Computed values

1. amorphous Ni50B30W20: r2SCAN (remark: a learned potential made the glass) vibrational specific heat (harmonic, T = 500 K) 0.334 J g⁻¹ K⁻¹, vibrational specific heat (harmonic, T = 600 K) 0.342 J g⁻¹ K⁻¹
2. amorphous SiO2–La2O3–B2O3 (75.8 mol% SiO2, 18.6 mol% La2O3, 5.6 mol% B2O3): r²SCAN+rVV10 (remark: a learned potential made the glass) vibrational specific heat (harmonic, T = 100 K) 0.215 J g⁻¹ K⁻¹, vibrational specific heat (harmonic, T = 150 K) 0.314 J g⁻¹ K⁻¹, vibrational specific heat (harmonic, T = 200 K) 0.394 J g⁻¹ K⁻¹, vibrational specific heat (harmonic, T = 250 K) 0.458 J g⁻¹ K⁻¹, vibrational specific heat (harmonic, T = 300 K) 0.511 J g⁻¹ K⁻¹, vibrational specific heat (harmonic, T = 400 K) 0.590 J g⁻¹ K⁻¹
3. amorphous ZrO2–MgO (60 mol% ZrO2, 40 mol% MgO): r²SCAN+rVV10 (remark: a learned potential made the glass) vibrational specific heat (harmonic, T = 100 K) 0.196 J g⁻¹ K⁻¹, vibrational specific heat (harmonic, T = 150 K) 0.321 J g⁻¹ K⁻¹, vibrational specific heat (harmonic, T = 200 K) 0.420 J g⁻¹ K⁻¹, vibrational specific heat (harmonic, T = 250 K) 0.492 J g⁻¹ K⁻¹, vibrational specific heat (harmonic, T = 300 K) 0.544 J g⁻¹ K⁻¹, vibrational specific heat (harmonic, T = 400 K) 0.608 J g⁻¹ K⁻¹
4. amorphous C53Si26N14O7 at 2.955 g/cm³: r²SCAN+rVV10 (remark: a learned potential made the glass) vibrational specific heat (harmonic, T = 500 K) 1.05 J g⁻¹ K⁻¹, vibrational specific heat (harmonic, T = 600 K) 1.15 J g⁻¹ K⁻¹
5. amorphous Ge35Si26Se39: r²SCAN+rVV10 (remark: a learned potential made the glass) vibrational specific heat (harmonic, T = 100 K) 0.226 J g⁻¹ K⁻¹, vibrational specific heat (harmonic, T = 150 K) 0.286 J g⁻¹ K⁻¹, vibrational specific heat (harmonic, T = 200 K) 0.321 J g⁻¹ K⁻¹, vibrational specific heat (harmonic, T = 250 K) 0.342 J g⁻¹ K⁻¹, vibrational specific heat (harmonic, T = 300 K) 0.356 J g⁻¹ K⁻¹, vibrational specific heat (harmonic, T = 400 K) 0.371 J g⁻¹ K⁻¹
6. amorphous TiO2–La2O3 (86.4 mol% TiO2, 13.6 mol% La2O3): r²SCAN+rVV10 (remark: a learned potential made the glass) vibrational specific heat (harmonic, T = 100 K) 0.212 J g⁻¹ K⁻¹, vibrational specific heat (harmonic, T = 150 K) 0.329 J g⁻¹ K⁻¹, vibrational specific heat (harmonic, T = 200 K) 0.420 J g⁻¹ K⁻¹, vibrational specific heat (harmonic, T = 250 K) 0.489 J g⁻¹ K⁻¹, vibrational specific heat (harmonic, T = 300 K) 0.539 J g⁻¹ K⁻¹, vibrational specific heat (harmonic, T = 400 K) 0.604 J g⁻¹ K⁻¹
7. amorphous In38Sn34W18Si10 oxide: r²SCAN+rVV10 (remark: a learned potential made the glass) vibrational specific heat (harmonic, T = 500 K) 0.432 J g⁻¹ K⁻¹, vibrational specific heat (harmonic, T = 600 K) 0.448 J g⁻¹ K⁻¹
8. amorphous H25N40Si35 (ρ = 2.062 g/cm³): r²SCAN+rVV10 (remark: a learned potential made the glass) vibrational specific heat (harmonic, T = 500 K) 1.12 J g⁻¹ K⁻¹, vibrational specific heat (harmonic, T = 600 K) 1.22 J g⁻¹ K⁻¹
9. amorphous As37Te17Se46 (at.%): r²SCAN+rVV10 (remark: a learned potential made the glass) vibrational specific heat (harmonic, T = 100 K) 0.211 J g⁻¹ K⁻¹, vibrational specific heat (harmonic, T = 150 K) 0.247 J g⁻¹ K⁻¹, vibrational specific heat (harmonic, T = 200 K) 0.264 J g⁻¹ K⁻¹, vibrational specific heat (harmonic, T = 250 K) 0.273 J g⁻¹ K⁻¹, vibrational specific heat (harmonic, T = 300 K) 0.278 J g⁻¹ K⁻¹, vibrational specific heat (harmonic, T = 400 K) 0.283 J g⁻¹ K⁻¹
10. amorphous SnO2–Ga2O3 (78 mol% SnO2, 22 mol% Ga2O3): r²SCAN+rVV10 (remark: a learned potential made the glass) vibrational specific heat (harmonic, T = 500 K) 0.479 J g⁻¹ K⁻¹, vibrational specific heat (harmonic, T = 600 K) 0.496 J g⁻¹ K⁻¹
11. non-crystalline HfAlON (31.6 at.% Hf, 7.9 at.% Al, 31.5 at.% O and 29 at.% N): r²SCAN+rVV10 (remark: a learned potential made the glass) vibrational specific heat (harmonic, T = 100 K) 0.113 J g⁻¹ K⁻¹, vibrational specific heat (harmonic, T = 150 K) 0.167 J g⁻¹ K⁻¹, vibrational specific heat (harmonic, T = 200 K) 0.211 J g⁻¹ K⁻¹, vibrational specific heat (harmonic, T = 250 K) 0.245 J g⁻¹ K⁻¹, vibrational specific heat (harmonic, T = 300 K) 0.271 J g⁻¹ K⁻¹, vibrational specific heat (harmonic, T = 400 K) 0.305 J g⁻¹ K⁻¹
12. amorphous Si50Te50: r²SCAN+rVV10 (remark: a learned potential made the glass) vibrational specific heat (harmonic, T = 100 K) 0.184 J g⁻¹ K⁻¹, vibrational specific heat (harmonic, T = 150 K) 0.228 J g⁻¹ K⁻¹, vibrational specific heat (harmonic, T = 200 K) 0.257 J g⁻¹ K⁻¹, vibrational specific heat (harmonic, T = 250 K) 0.275 J g⁻¹ K⁻¹, vibrational specific heat (harmonic, T = 300 K) 0.287 J g⁻¹ K⁻¹, vibrational specific heat (harmonic, T = 400 K) 0.300 J g⁻¹ K⁻¹
13. amorphous SiO2–B2O3–GeO2 (65.9 mol% SiO2, 13.6 mol% B2O3, 20.5 mol% GeO2): r²SCAN+rVV10 (remark: a learned potential made the glass; the cells have voids) vibrational specific heat (harmonic, T = 500 K) 0.899 J g⁻¹ K⁻¹, vibrational specific heat (harmonic, T = 600 K) 0.960 J g⁻¹ K⁻¹
14. amorphous Zr51Si15B20P14 (at.%): r2SCAN (remark: a learned potential made the glass) vibrational specific heat (harmonic, T = 100 K) 0.197 J g⁻¹ K⁻¹, vibrational specific heat (harmonic, T = 150 K) 0.273 J g⁻¹ K⁻¹, vibrational specific heat (harmonic, T = 200 K) 0.321 J g⁻¹ K⁻¹, vibrational specific heat (harmonic, T = 250 K) 0.351 J g⁻¹ K⁻¹, vibrational specific heat (harmonic, T = 300 K) 0.371 J g⁻¹ K⁻¹, vibrational specific heat (harmonic, T = 400 K) 0.396 J g⁻¹ K⁻¹
15. amorphous SnO2-In2O3 (molar ratio 75.8:24.2): r²SCAN+rVV10 (remark: a learned potential made the glass) vibrational specific heat (harmonic, T = 100 K) 0.158 J g⁻¹ K⁻¹, vibrational specific heat (harmonic, T = 150 K) 0.233 J g⁻¹ K⁻¹, vibrational specific heat (harmonic, T = 200 K) 0.292 J g⁻¹ K⁻¹, vibrational specific heat (harmonic, T = 250 K) 0.335 J g⁻¹ K⁻¹, vibrational specific heat (harmonic, T = 300 K) 0.367 J g⁻¹ K⁻¹, vibrational specific heat (harmonic, T = 400 K) 0.407 J g⁻¹ K⁻¹
16. amorphous Sb40Se47S13: r²SCAN+rVV10 (remark: a learned potential made the glass) vibrational specific heat (harmonic, T = 500 K) 0.273 J g⁻¹ K⁻¹, vibrational specific heat (harmonic, T = 600 K) 0.274 J g⁻¹ K⁻¹
17. amorphous Ge47In19Se34: r²SCAN+rVV10 (remark: a learned potential made the glass) vibrational specific heat (harmonic, T = 500 K) 0.296 J g⁻¹ K⁻¹, vibrational specific heat (harmonic, T = 600 K) 0.298 J g⁻¹ K⁻¹
18. amorphous Fe66Co8B17C9 (at.%): r2SCAN (remark: a learned potential made the glass) vibrational specific heat (harmonic, T = 100 K) 0.228 J g⁻¹ K⁻¹, vibrational specific heat (harmonic, T = 150 K) 0.333 J g⁻¹ K⁻¹, vibrational specific heat (harmonic, T = 200 K) 0.399 J g⁻¹ K⁻¹, vibrational specific heat (harmonic, T = 250 K) 0.442 J g⁻¹ K⁻¹, vibrational specific heat (harmonic, T = 300 K) 0.470 J g⁻¹ K⁻¹, vibrational specific heat (harmonic, T = 400 K) 0.504 J g⁻¹ K⁻¹
19. amorphous Si73Al27 oxynitride with 58% N: r²SCAN+rVV10 (remark: a learned potential made the glass) vibrational specific heat (harmonic, T = 500 K) 0.972 J g⁻¹ K⁻¹, vibrational specific heat (harmonic, T = 600 K) 1.04 J g⁻¹ K⁻¹
20. amorphous C56H44 (ρ = 1.587 g/cm³): r²SCAN+rVV10 (remark: a learned potential made the glass) vibrational specific heat (harmonic, T = 500 K) 1.76 J g⁻¹ K⁻¹, vibrational specific heat (harmonic, T = 600 K) 2.02 J g⁻¹ K⁻¹
21. amorphous Ta2O5–SiO2–PbO (52.7 mol% Ta2O5, 32.1 mol% SiO2, 15.3 mol% PbO): r²SCAN+rVV10 (remark: a learned potential made the glass) vibrational specific heat (harmonic, T = 100 K) 0.137 J g⁻¹ K⁻¹, vibrational specific heat (harmonic, T = 150 K) 0.197 J g⁻¹ K⁻¹, vibrational specific heat (harmonic, T = 200 K) 0.244 J g⁻¹ K⁻¹, vibrational specific heat (harmonic, T = 250 K) 0.281 J g⁻¹ K⁻¹, vibrational specific heat (harmonic, T = 300 K) 0.309 J g⁻¹ K⁻¹, vibrational specific heat (harmonic, T = 400 K) 0.348 J g⁻¹ K⁻¹
22. amorphous Ta2O5–TiO2 (38.9 mol% Ta2O5, 61.1 mol% TiO2): r²SCAN+rVV10 (remark: a learned potential made the glass) vibrational specific heat (harmonic, T = 500 K) 0.453 J g⁻¹ K⁻¹, vibrational specific heat (harmonic, T = 600 K) 0.470 J g⁻¹ K⁻¹
23. amorphous In16As7Te22Se55 (at.%): r²SCAN+rVV10 (remark: a learned potential made the glass) vibrational specific heat (harmonic, T = 100 K) 0.200 J g⁻¹ K⁻¹, vibrational specific heat (harmonic, T = 150 K) 0.229 J g⁻¹ K⁻¹, vibrational specific heat (harmonic, T = 200 K) 0.242 J g⁻¹ K⁻¹, vibrational specific heat (harmonic, T = 250 K) 0.249 J g⁻¹ K⁻¹, vibrational specific heat (harmonic, T = 300 K) 0.253 J g⁻¹ K⁻¹, vibrational specific heat (harmonic, T = 400 K) 0.257 J g⁻¹ K⁻¹
24. amorphous SiO2–SrO (92 mol% SiO2, 8 mol% SrO): r²SCAN+rVV10 (remark: a learned potential made the glass) vibrational specific heat (harmonic, T = 500 K) 0.904 J g⁻¹ K⁻¹, vibrational specific heat (harmonic, T = 600 K) 0.963 J g⁻¹ K⁻¹
25. amorphous In63Sn23Si8W6 oxide: r²SCAN+rVV10 (remark: a learned potential made the glass) vibrational specific heat (harmonic, T = 500 K) 0.433 J g⁻¹ K⁻¹, vibrational specific heat (harmonic, T = 600 K) 0.448 J g⁻¹ K⁻¹
26. amorphous HfO2–Sc2O3–Y2O3 (61.1 mol% HfO2, 30.6 mol% Sc2O3, 8.3 mol% Y2O3): r²SCAN+rVV10 (remark: a learned potential made the glass) vibrational specific heat (harmonic, T = 100 K) 0.149 J g⁻¹ K⁻¹, vibrational specific heat (harmonic, T = 150 K) 0.232 J g⁻¹ K⁻¹, vibrational specific heat (harmonic, T = 200 K) 0.298 J g⁻¹ K⁻¹, vibrational specific heat (harmonic, T = 250 K) 0.345 J g⁻¹ K⁻¹, vibrational specific heat (harmonic, T = 300 K) 0.380 J g⁻¹ K⁻¹, vibrational specific heat (harmonic, T = 400 K) 0.422 J g⁻¹ K⁻¹
27. amorphous B30C56N14 (at.%, ρ = 2.801 g/cm³): r²SCAN+rVV10 (remark: a learned potential made the glass) vibrational specific heat (harmonic, T = 500 K) 1.34 J g⁻¹ K⁻¹, vibrational specific heat (harmonic, T = 600 K) 1.50 J g⁻¹ K⁻¹
28. amorphous Ta2O5–La2O3–HfO2 (82.1 mol% Ta2O5, 6.6 mol% La2O3, 11.3 mol% HfO2): r²SCAN+rVV10 (remark: a learned potential made the glass) vibrational specific heat (harmonic, T = 100 K) 0.129 J g⁻¹ K⁻¹, vibrational specific heat (harmonic, T = 150 K) 0.187 J g⁻¹ K⁻¹, vibrational specific heat (harmonic, T = 200 K) 0.232 J g⁻¹ K⁻¹, vibrational specific heat (harmonic, T = 250 K) 0.266 J g⁻¹ K⁻¹, vibrational specific heat (harmonic, T = 300 K) 0.291 J g⁻¹ K⁻¹, vibrational specific heat (harmonic, T = 400 K) 0.325 J g⁻¹ K⁻¹
29. amorphous Si0.81Mg0.19O0.42N0.93: r²SCAN+rVV10 (remark: a learned potential made the glass) vibrational specific heat (harmonic, T = 500 K) 0.979 J g⁻¹ K⁻¹, vibrational specific heat (harmonic, T = 600 K) 1.05 J g⁻¹ K⁻¹
30. amorphous Ag11Te89 (at.%): r²SCAN+rVV10 (remark: a learned potential made the glass) vibrational specific heat (harmonic, T = 100 K) 0.173 J g⁻¹ K⁻¹, vibrational specific heat (harmonic, T = 150 K) 0.186 J g⁻¹ K⁻¹, vibrational specific heat (harmonic, T = 200 K) 0.192 J g⁻¹ K⁻¹, vibrational specific heat (harmonic, T = 250 K) 0.194 J g⁻¹ K⁻¹, vibrational specific heat (harmonic, T = 300 K) 0.196 J g⁻¹ K⁻¹, vibrational specific heat (harmonic, T = 400 K) 0.197 J g⁻¹ K⁻¹
31. amorphous Ge20As45Se35 (at.%): r²SCAN+rVV10 (remark: a learned potential made the glass) vibrational specific heat (harmonic, T = 500 K) 0.322 J g⁻¹ K⁻¹, vibrational specific heat (harmonic, T = 600 K) 0.324 J g⁻¹ K⁻¹
32. amorphous H22Si78 (ρ = 2.140 g/cm³): r²SCAN+rVV10 (remark: a learned potential made the glass) vibrational specific heat (harmonic, T = 100 K) 0.308 J g⁻¹ K⁻¹, vibrational specific heat (harmonic, T = 150 K) 0.479 J g⁻¹ K⁻¹, vibrational specific heat (harmonic, T = 200 K) 0.618 J g⁻¹ K⁻¹, vibrational specific heat (harmonic, T = 250 K) 0.721 J g⁻¹ K⁻¹, vibrational specific heat (harmonic, T = 300 K) 0.795 J g⁻¹ K⁻¹, vibrational specific heat (harmonic, T = 400 K) 0.888 J g⁻¹ K⁻¹